DFT results

Ga4PAsSb2 in Pmm2, +0.75% uniaxial strain along [010] by LDA => energy difference ΔE with respect to the unstrained lattice 0.365 meV atom⁻¹, uniaxial stress (tension positive) 0.721 GPa
K6Au4BrCl in I4/mmm, No. 139 by HSE06 => ΔHf -0.78 eV/atom
SrMgPtGe2 in I-4m2, No. 119 by r²SCAN => a-axis length 4.290 Å, cell length c 11.13 Å, density 7.332 g/cm^3, mean nearest-neighbour distance 2.725 Å
rock-salt magnesium selenide by r²SCAN => direction-averaged lattice contribution to the thermal conductivity at 300 K 11.62 W m⁻¹ K⁻¹, κl,avg (300 K, no isotope scattering) 12.01 W m⁻¹ K⁻¹